First-principles data

1. SrFe2(SeO3)4 [No. 10]: r2SCAN+U density 4.26 g cm⁻³, signed distance to the hull of all other phases (positive above) 5 meV/atom